We ran DFT-HSE06 on Rb₂NaInF₆ [#87] and found that its theoretical bandgap is 7.69 eV.